kyawthuite (BiSbO<sub>4</sub>) was studied in r²SCAN, where its mass per unit volume equals 8.29 g cm⁻³, its energy relative to competing phases equals -72 meV per atom and its cohesive energy of the solid equals 4.18 eV per atom.
Within the study of a defect (r2SCAN, against HSE06's band edges), a Hg-on-Al substitution (Hg<sub>Al</sub>) in InAl<sub>3</sub>P<sub>4</sub> [P-43m, no. 215] is found to have a formation energy of the defect with the Fermi level at mid-gap, under growth conditions that favour it of 0.74 eV.
Within r²SCAN, Sb at infinite dilution in FeCo<sub>3</sub> [Pm-3m, no. 221] is found to have a solution energy of Sb of 0.87 eV, a heat of solution of antimony at its solubility limit of 1.06 eV and a misfit volume of Sb of 7.6 Å3.
Within r²SCAN, a (51-1)-oriented surface of Pd<sub>8</sub>InSb<sub>2</sub> [C2/m, no. 12] is found to have a specific surface energy of 1.12 J/m2.
Within r²SCAN, CaPbTe<sub>2</sub> [R-3m, no. 166] is found to have an electron DOS mass of 0.40 m_e, a hole density-of-states effective mass of 0.29 m_e, a r²SCAN mean hole effective mass m<sub>h</sub>* of 0.32 m_e, a minimum energy separation to the next conduction band for states near the CBM of 0.23 eV, an effective electron mass m<sub>n</sub>* in the direction of lowest mass of 0.24 m_e and an electron effective mass in the heaviest direction of 1.04 m_e.
Within r2SCAN+rVV10, TbRuCu [Imma, no. 74] is found to have an elongation of the Wulff shape of 1.07, a Wulff shape flatness of 1.018, a mean surface energy of the equilibrium morphology of 1.97 J/m2, a formation energy of a 5 nm nanoparticle of -0.065 eV per atom and a sphericity Ψ of the equilibrium particle shape of 0.97.
Within r²SCAN, Sc2GeS [R-3m] is found to have an E<sub>form</sub> of -1.52 eV per atom.
Within HSE, monoclinic LaVO<sub>4</sub> is found to have a computed smallest valence-to-conduction band separation at the same k-point of 5.25 eV.